Computed values

The band of the O-H stretch of OH bonded to Zr (the 3rd highest in wavenumber of 3 such; one mode per cell) at the reacting site before the step Zr-O-H* + HfCl4 → Zr-O-HfCl3* + HCl (earlier: ZrCl4 binds at O-H and loses Cl as HCl, then H2O replaces the grafted group's Cl with OH, releasing HCl (three times)) on OH-terminated α-cristobalite SiO2(101) with 4.9 single Si-OH groups per nm² (computational cell 1.6 nm² in area) was studied in PBEsol (remark: not checked against measurements; rough, from few k-points), where its sum of the two in-plane components of the infrared intensity per cell equals 55 km/mol.